{"compound": "Si2TaZr2", "space_group": "P4/mbm, No. 127", "method": "r²SCAN", "nearest neighbours (Si–Si) [Å]": 2.43, "nearest neighbours (Zr–Si) [Å]": 2.69, "nearest neighbours (Ta–Si) [Å]": 2.71}
{"compound": "C11H12Cl4CuN2", "space_group": "C2/c", "method": "r2SCAN+rVV10", "nearest neighbours (H–C) [Å]": 1.08, "nearest neighbours (N–C) [Å]": 1.35, "nearest neighbours (Cu–Cl) [Å]": 2.25}
{"compound": "B2CrRu5Ta2", "space_group": "P4/mbm, No. 127", "method": "r²SCAN", "nearest neighbours (Ru–B) [Å]": 2.16, "nearest neighbours (Cr–Ru) [Å]": 2.57, "nearest neighbours (Ta–B) [Å]": 2.60}
{"compound": "Sr3Fe2O6", "space_group": "R-3c", "method": "r2SCAN+U", "nearest neighbours (Fe–O) [Å]": 2.03, "nearest neighbours (Sr–O) [Å]": 2.46}
{"compound": "Cl3Na", "space_group": "Pnma, No. 62", "method": "r²SCAN", "nearest neighbours (Cl–Cl) [Å]": 2.14, "nearest neighbours (Na–Cl) [Å]": 2.80}
{"compound": "Ag2CdS4Sn", "space_group": "Pm, No. 6", "method": "r2SCAN+rVV10", "nearest neighbours (Sn–S) [Å]": 2.38, "nearest neighbours (Cd–S) [Å]": 2.45, "nearest neighbours (Ag–S) [Å]": 2.47}
{"compound": "Rb2HgSe2", "space_group": "Ibam", "method": "r2SCAN+rVV10", "nearest neighbours (Hg–Se) [Å]": 2.71, "nearest neighbours (Rb–Se) [Å]": 3.45}
{"compound": "Au4GaZn", "space_group": "Cmc21, No. 36", "method": "r²SCAN", "nearest neighbours (Au–Ga) [Å]": 2.53, "nearest neighbours (Au–Zn) [Å]": 2.56}
{"compound": "CsPo2Sc", "space_group": "P63/mmc, No. 194", "method": "r2SCAN+rVV10", "nearest neighbours (Sc–Po) [Å]": 3.04, "nearest neighbours (Cs–Po) [Å]": 3.81}
{"compound": "Ca2Zn3Si", "space_group": "Fmmm", "method": "r²SCAN", "nearest neighbours (Zn–Si) [Å]": 2.48, "nearest neighbours (Ca–Zn) [Å]": 3.13}
{"compound": "PtGa3", "space_group": "Cmcm", "method": "r²SCAN", "nearest neighbours (Ga–Ga) [Å]": 2.49, "nearest neighbours (Pt–Ga) [Å]": 2.53}
{"compound": "Li4S5U", "space_group": "I4/m, No. 87", "method": "r²SCAN", "nearest neighbours (U–S) [Å]": 2.50, "nearest neighbours (Li–S) [Å]": 2.54}
{"compound": "Hf5Mn4Pd", "space_group": "P4/mmm", "method": "r²SCAN", "nearest neighbours (Hf–Mn) [Å]": 2.69, "nearest neighbours (Hf–Pd) [Å]": 2.86}
{"compound": "Hf2N2O", "space_group": "C2, No. 5", "method": "r²SCAN", "nearest neighbours (Hf–N) [Å]": 2.02, "nearest neighbours (Hf–O) [Å]": 2.06}
{"compound": "Pd12VZn3", "space_group": "P4/mmm, No. 123", "method": "r²SCAN", "nearest neighbours (Pd–Pd) [Å]": 2.71, "nearest neighbours (V–Pd) [Å]": 2.71, "nearest neighbours (Pd–Zn) [Å]": 2.72}
{"compound": "Mn4O13Sr7", "space_group": "P21/c, No. 14", "method": "r2SCAN+U", "nearest neighbours (Mn–O) [Å]": 1.85, "nearest neighbours (Sr–O) [Å]": 2.41}
{"compound": "Ba2FeO6Pt", "space_group": "R-3m, No. 166", "method": "r2SCAN+U", "nearest neighbours (Fe–O) [Å]": 1.93, "nearest neighbours (Pt–O) [Å]": 1.97, "nearest neighbours (Ba–O) [Å]": 2.81}
{"compound": "Cu2MnO5", "space_group": "C2/m, No. 12", "method": "r2SCAN+U", "nearest neighbours (Mn–O) [Å]": 1.60, "nearest neighbours (Cu–O) [Å]": 1.90}
{"compound": "FrGaSSe", "space_group": "P-1, No. 2", "method": "r2SCAN+rVV10", "nearest neighbours (Ga–S) [Å]": 2.29, "nearest neighbours (Ga–Se) [Å]": 2.41, "nearest neighbours (Fr–S) [Å]": 3.66}
{"compound": "AlS6ScY2", "space_group": "R3, No. 146", "method": "r²SCAN", "nearest neighbours (Al–S) [Å]": 2.41, "nearest neighbours (Sc–S) [Å]": 2.54, "nearest neighbours (Y–S) [Å]": 2.69}
{"compound": "RhRu2", "space_group": "Cm, No. 8", "method": "r²SCAN", "nearest neighbours (Ru–Rh) [Å]": 2.63, "nearest neighbours (Ru–Ru) [Å]": 2.64}
{"compound": "Bi2Fe2Ga2O9", "space_group": "Pbam, No. 55", "method": "r2SCAN+U", "nearest neighbours (Ga–O) [Å]": 1.80, "nearest neighbours (Fe–O) [Å]": 1.97, "nearest neighbours (Bi–O) [Å]": 2.14}
{"compound": "Ga2SSc4", "space_group": "C2/m, No. 12", "method": "r²SCAN", "nearest neighbours (Sc–S) [Å]": 2.53, "nearest neighbours (Ga–Ga) [Å]": 2.55}
{"compound": "Na2S6Sr3U", "space_group": "C2/m, No. 12", "method": "r2SCAN+rVV10", "nearest neighbours (U–S) [Å]": 2.73, "nearest neighbours (Na–S) [Å]": 2.92, "nearest neighbours (Sr–S) [Å]": 2.92}
{"compound": "Cu3O2Se2Sr2", "space_group": "I4/mmm, No. 139", "method": "r²SCAN", "nearest neighbours (Cu–O) [Å]": 1.98, "nearest neighbours (Cu–Se) [Å]": 2.50, "nearest neighbours (Sr–O) [Å]": 2.58}
{"compound": "AcHOsSi", "space_group": "P4/nmm, No. 129", "method": "r²SCAN", "nearest neighbours (Os–Si) [Å]": 2.39, "nearest neighbours (Ac–H) [Å]": 2.58}
{"compound": "CrIr6Ti", "space_group": "P-6m2, No. 187", "method": "r²SCAN", "nearest neighbours (Cr–Ir) [Å]": 2.67, "nearest neighbours (Ir–Ir) [Å]": 2.67, "nearest neighbours (Ti–Ir) [Å]": 2.70}
{"compound": "Br2LaO2Y", "space_group": "P4mm, No. 99", "method": "r2SCAN+rVV10", "nearest neighbours (Y–O) [Å]": 2.25, "nearest neighbours (La–O) [Å]": 2.36, "nearest neighbours (La–Br) [Å]": 3.21, "nearest neighbours (Y–Br) [Å]": 3.24}
{"compound": "CdLi2Pb", "space_group": "Fm-3m, No. 225", "method": "r²SCAN", "nearest neighbours (Li–Cd) [Å]": 2.94, "nearest neighbours (Li–Pb) [Å]": 2.94}
{"compound": "Ag2Cl6V", "space_group": "P21/c, No. 14", "method": "r2SCAN+U+rVV10", "nearest neighbours (V–Cl) [Å]": 2.30, "nearest neighbours (Ag–Cl) [Å]": 2.65}
{"compound": "Co5FeIr6", "space_group": "P2/m, No. 10", "method": "r²SCAN", "nearest neighbours (Co–Ir) [Å]": 2.57, "nearest neighbours (Fe–Ir) [Å]": 2.59}
{"compound": "FeIrPd", "space_group": "P4/nmm, No. 129", "method": "r²SCAN", "nearest neighbours (Fe–Ir) [Å]": 2.59, "nearest neighbours (Fe–Pd) [Å]": 2.64}